Simulation summary

Compound; Space group; System; Method; QE at 850 nm [%]; Bandwidth × quantum efficiency [GHz]
Ba2Ag2Se3; C2/m; wavelength: 850, thickness: 1500, diameter: 30, bias: 3, gap: HSE06, bands: hse06; a photodiode's simulation (drift-diffusion, with HSE06's gap and carriers and r2SCAN+rVV10's spectrum); 0.00; 0.00